Sr<sub>6</sub>PtBi<sub>2</sub> [P-62m], (10-10) facet, 7.6 Å film by r²SCAN => electronic DOS in a window of about ±0.2 eV centered on the Fermi energy 0.611 states/eV per atom